Q: What does DFT (PBEsol) give for Sc2GeO5 (space group C2/c) (+2% uniaxial strain along [010], other dimensions held)?
A: The electron effective mass is 0.77 m_e.

Q: What does v2-sregTM give for Cu<sub>12</sub>NbTi<sub>2</sub> (space group I4/m)?
A: The density of states within about 0.4 eV of the Fermi level is 0.574 states/eV per atom.

Q: What does DFT (r2SCAN) give for titanium monosilicide (space group Cmmm) (+0.5% axial strain in the [001] direction) (remark: without LO-TO splitting)?
A: The highest zone-center phonon is 362 cm-1.

Task: estimate the SCAN0 result for Mo<sub>2</sub>MnMgO<sub>8</sub> (space group P2).
Answer: largest spin moment on one atom 4.572 μB

Q: What does SCAN give for SnGe<sub>3</sub> (space group P-4m2) (remark: doubtful: it includes the strain energy of another functional's geometry)?
A: The formation energy is 0.1 eV/atom.

Task: estimate the rev-vdW-DF2 result for Pt<sub>3</sub>NbS<sub>8</sub> (space group P-3m1).
Answer: density of states within about 0.4 eV of the Fermi level 0.223 states/eV per atom

Q: What does DFT (PBEsol) give for ScVSb (space group I4/mmm)?
A: The density of states within about 0.2 eV of the Fermi level is 0.785 states/eV per atom, the shear modulus (Hill average) is 56.20 GPa, the Young's modulus (Hill average) is 144.4 GPa, the elastic constant C11 is 151.9 GPa, the elastic constant C12 is 88.76 GPa and the elastic constant C13 is 81.84 GPa.

Q: What does DFT (r2SCAN) give for Co<sub>2</sub>Rh<sub>3</sub> (space group R-3m)?
A: The volume is 13 Å³/atom.